Simulation summary

When BrCaCl3InTl (space group Cm) is calculated with HSE06 hybrid DFT (remark: doubtful: it includes the strain energy of another functional's geometry), the E_mix (ref. CaTlInBr4 and CaTlInCl4, both Cm) is 4.124 meV atom⁻¹.